S-doped AlN (P63mc, 2.78% of N sites substituted, 1.3×10²¹ cm⁻³), supercell with periodic neutral dopants, lattice constants from r2SCAN for the undoped host, m site, no spin-orbit
functional: r2SCAN
remark: not checked against measurements; the conduction band edge is ill-defined
energy shift upon doping of the lowest majority-spin level of the split conduction band minimum: -1.124 eV
spectral weight of the lowest majority-spin level of the split conduction band minimum: 18 %
doping-induced shift of the second-lowest sublevel of the split conduction band edge (majority spin): 0.110 eV
majority-spin weight of the second-lowest level split from the CBM: 73 %

GaN (P63mc) with Pb on 6.25% of the Ga sites (2.7×10²¹ cm⁻³), periodic array of neutral dopants, at the undoped r2SCAN lattice, no spin-orbit coupling
functional: TASK on r2SCAN geometries
remark: not checked against measurements; its carriers are neither clearly free nor bound; the conduction band edge is ill-defined
energy shift upon doping of the lowest majority-spin level of the split conduction band minimum: -1.336 eV
spectral weight of the lowest majority-spin level of the split conduction band minimum: 50 %
doping-induced shift of the second-lowest sublevel of the split conduction band edge (majority spin): 0.605 eV
majority-spin weight of the second-lowest level split from the CBM: 48 %

InAs (F-43m) with a substitutional lead concentration of 1.1×10²¹ cm⁻³ (6.25% of the indium sublattice), periodic dopant array, charge state q = 0, cell fixed to the undoped r2SCAN+rVV10 lattice, no SOC
functional: HSE06 on r2SCAN geometries
remark: not checked against measurements; its carriers are neither clearly free nor bound
energy shift upon doping of the lowest majority-spin level of the split conduction band minimum: -0.319 eV
spectral weight of the lowest majority-spin level of the split conduction band minimum: 86 %
doping-induced shift of the second-lowest sublevel of the split conduction band edge (majority spin): 1.063 eV
majority-spin weight of the second-lowest level split from the CBM: 12 %

SiGe (F-43m) with Se on 3.12% of the Ge sites (7.3×10²⁰ cm⁻³), ordered alloy, periodic array of neutral dopants, at the undoped r2SCAN lattice, no spin-orbit coupling
functional: LAK on r2SCAN geometries
remark: not checked against measurements; its carriers are neither clearly free nor bound; the conduction band edge is ill-defined
shift of the lowest split CBM level upon doping: -0.302 eV
spectral weight of the lowest level of the split conduction band edge: 44 %
energy shift on doping of the second-lowest component of the split conduction band minimum: -0.010 eV
spectral weight of the second-lowest level of the split conduction band edge: 23 %
doping-induced shift of the third-lowest CBM sublevel: 0.228 eV
third-lowest split CB-edge level spectral weight: 31 %

InGaZnO4 (R3m) with Pb on 25% of the Ga sites (3.1×10²¹ cm⁻³), crystal with Ga and Zn in separate layers, periodic array of neutral dopants, at the undoped r2SCAN lattice, no spin-orbit coupling
functional: HSE06 on r2SCAN geometries
remark: not checked against measurements; its carriers are neither clearly free nor bound; the conduction band edge is ill-defined
energy shift upon doping of the lowest majority-spin level of the split conduction band minimum: -1.679 eV
spectral weight of the lowest majority-spin level of the split conduction band minimum: 66 %
doping-induced shift of the second-lowest sublevel of the split conduction band edge (majority spin): 1.316 eV
majority-spin weight of the second-lowest level split from the CBM: 32 %

As-substituted beta-Ga2O3 (C2/m, Ga-site fraction 1.67%, dopant concentration 6.3×10²⁰ cm⁻³), neutral dopants periodically arranged on C_s sites with 6-fold oxygen coordination, undoped lattice constants from r2SCAN, SOC omitted
functional: TASK on r2SCAN geometries
remark: not checked against measurements; another form is close in energy, and other methods may prefer it
shift of the lowest split CBM level upon doping: -2.305 eV
spectral weight of the lowest level of the split conduction band edge: 8 %
energy shift on doping of the second-lowest component of the split conduction band minimum: 0.133 eV
spectral weight of the second-lowest level of the split conduction band edge: 91 %

heavily thallium-doped 4H-SiC (P6_3mc) with 1.56% carbon-site substitution (7.6×10²⁰ cm⁻³), neutral dopants periodically arranged on hexagonal sites (4 Si neighbors, symmetry 3m), undoped lattice constants from r2SCAN, SOC omitted
functional: TASK on r2SCAN geometries
remark: not checked against measurements; another form is close in energy, and other methods may prefer it
dopant-induced shift of the lowest split conduction-band-edge level in the minority spin channel: -0.169 eV
spectral weight, lowest split CBM level (minority spin): 23 %
energy of the second-lowest minority-spin CBM-derived level relative to the undoped CBM: 0.076 eV
minority-spin spectral weight of the second-lowest level of the split conduction band edge: 70 %

C2/m β-Ga2O3 with 8.33% As-for-Ga substitution (3.2×10²¹ dopants per cm³), neutral dopants periodically arranged on C_s sites with 6-fold oxygen coordination, undoped lattice constants from r2SCAN, SOC omitted
functional: r2SCAN
remark: not checked against measurements; the conduction band edge is ill-defined
shift of the lowest split CBM level upon doping: -1.883 eV
spectral weight of the lowest level of the split conduction band edge: 36 %
energy shift on doping of the second-lowest component of the split conduction band minimum: 0.672 eV
spectral weight of the second-lowest level of the split conduction band edge: 61 %

F-43m GaSb containing 5.5×10²⁰ cm⁻³ of Se_Sb defects (3.12% of Sb sites), periodic dopant array, charge state q = 0, cell fixed to the undoped r2SCAN+rVV10 lattice, no SOC
functional: TASK on r2SCAN geometries
remark: not checked against measurements
shift of the lowest split CBM level upon doping: -0.316 eV
spectral weight of the lowest level of the split conduction band edge: 57 %
energy shift on doping of the second-lowest component of the split conduction band minimum: 0.102 eV
spectral weight of the second-lowest level of the split conduction band edge: 39 %

tin-doped c-SrTiO3 (Pm-3m) (Sn on 6.25% of Ti sites, 1.0×10²¹ Sn atoms per cm³), periodic dopants in the neutral charge state, lattice vectors of the r2SCAN-relaxed undoped host, spin-orbit effects omitted
functional: LAK on r2SCAN geometries
remark: not checked against measurements; forms that distort the whole host were lower
shift of the lowest split CBM level upon doping: 0.056 eV
spectral weight of the lowest level of the split conduction band edge: 75 %
energy shift on doping of the second-lowest component of the split conduction band minimum: 0.348 eV
spectral weight of the second-lowest level of the split conduction band edge: 18 %

2H-WSe2:Ru (P63/mmc, [Ru] = 6.7×10²⁰ cm⁻³, 4.17% of W sites), bulk layered host, neutral dopants in periodic supercell geometry, lattice held at undoped r2SCAN+rVV10 values, site sym. mm2, w/o SOC
functional: LAK on r2SCAN+rVV10 geometries
remark: not checked against measurements; another form is close in energy, and other methods may prefer it
shift of the lowest split CBM level upon doping: -0.276 eV
spectral weight of the lowest level of the split conduction band edge: 14 %
energy shift on doping of the second-lowest component of the split conduction band minimum: -0.120 eV
spectral weight of the second-lowest level of the split conduction band edge: 18 %
doping-induced shift of the third-lowest CBM sublevel: -0.007 eV
third-lowest split CB-edge level spectral weight: 36 %

MgZnO2 (Pmc2₁) with 3.12% Ge on the Zn site, 6.6×10²⁰ Ge atoms/cm³, ordered alloy, neutral dopant supercell, cell not relaxed after doping (undoped r2SCAN lattice), m site, no spin-orbit
functional: LAK on r2SCAN geometries
remark: not checked against measurements; another form is close in energy, and other methods may prefer it; the conduction band edge is ill-defined
shift of the lowest split CBM level upon doping: -1.278 eV
spectral weight of the lowest level of the split conduction band edge: 18 %
energy shift on doping of the second-lowest component of the split conduction band minimum: 0.223 eV
spectral weight of the second-lowest level of the split conduction band edge: 80 %

β-Ga2O3 (C2/m) with Re on 8.33% of the Ga sites (3.2×10²¹ cm⁻³), periodic array of neutral dopants, site beside 6 O, at the undoped r2SCAN lattice, no spin-orbit coupling
functional: TASK on r2SCAN geometries
remark: not checked against measurements; the conduction band edge is ill-defined
dopant-induced shift of the lowest split conduction-band-edge level in the minority spin channel: -0.080 eV
spectral weight, lowest split CBM level (minority spin): 26 %
energy of the second-lowest minority-spin CBM-derived level relative to the undoped CBM: 0.289 eV
minority-spin spectral weight of the second-lowest level of the split conduction band edge: 70 %